Q: What does r2SCAN give for an In atom (bonded to 5 O; to 4 O without the defect; 3.96 Å from the defect) at an O vacancy (charge +2; the missing O was bonded to 1 In and 3 Zn; nearest metals Zn at 1.9 Å, Zn at 2.1 Å, In at 2.6 Å, Zn at 2.9 Å and Ga at 3.3 Å) in amorphous InGaZnO4 (cooled at 270 K/ps) (remark: not checked against measurements; a learned potential made the glass; includes a lasting rearrangement of the glass; without the cell's charged background, about 0.2 eV higher per unit of positive charge; with the core hole its sign may differ)?
A: The initial-state In 1s binding-energy shift (relative to its element's mean in the defect-free film) is 0.33 eV and the initial-state In 1s binding-energy shift (relative to the same atom without the defect) is 0.13 eV.